formula  space group  case  theory  result
monoclinic Mo$_{2}$W$_{2}$Bi$_{2}$BaO$_{16}$  C2/c, monoclinic  non-spin-polarized  r2SCAN+rVV10  density 7.04 g/cm³; cohesive energy 5.79 eV/atom
tetragonal ordered AgIn$_{0.5}$Al$_{0.5}$Se$_{2}$  I$\bar{4}$, tetragonal  -  hybrid DFT (HSE06)  calculated band gap 1.58 eV
orthorhombic CoTa$_{2}$B$_{2}$  Immm, orthorhombic  -  DFT (r2SCAN)  density 13.43 g/cm³; cohesive energy 7.30 eV/atom; states at Fermi level 0.38 per eV per atom
cubic ZnCu$_{6}$Si  Fm$\bar{3}$m, cubic  -  DFT (r2SCAN)  formation energy -0.06 eV/atom
orthorhombic CoMoP(210) surface  Pnma, orthorhombic  -  DFT (r2SCAN)  work function 4.61 eV
orthorhombic InScTe$_{3}$  Cmc2$_{1}$, orthorhombic  -  r2SCANh  calculated band gap 1.38 eV
orthorhombic AlSiCN  Pmc2$_{1}$, orthorhombic  -  hybrid DFT (HSE06)  calculated least direct gap 4.25 eV
Ag2SnSeS2  Cmc21  -  the RPA on the volume (on r2SCAN's orbitals)  volume by the RPA 25.34 Å³ per atom
hexagonal Nb$_{3}$Se$_{4}$  P6$_{3}$/m, hexagonal  -  DFT (r2SCAN)  bulk modulus 77 GPa
orthorhombic AlMgLa$_{3}$CaO$_{8}$  Amm2, orthorhombic  -  hybrid DFT (HSE06)  magnetic moment 0.00 μB/atom
IrSi2  Fm-3m  (111) surface  DFT (r2SCAN)  surface energy 1.13 J/m2
chalcopyrite ZnSiAs$_{2}$(110) surface  -  -  DFT (r2SCAN)  surface energy 0.77 J/m2
orthorhombic NiLa$_{3}$Ge$_{2}$  Pnma, orthorhombic  -  DFT (r2SCAN)  density 6.52 g/cm³; energy above competing phases 2 meV/atom; cohesive energy 4.85 eV/atom; states at Fermi level 0.37 per eV per atom
cubic Ir$_{3}$Cr(111) surface  Pm$\bar{3}$m, cubic  -  DFT (r2SCAN)  work function 5.16 eV
Cu2HgSnTe2Se2  C2  -  r2SCAN+rVV10  calculated band gap 0.00 eV
orthorhombic In$_{2}$MgCl$_{4}$  Pbam, orthorhombic  -  DFT (r2SCAN)  formation energy -1.48 eV/atom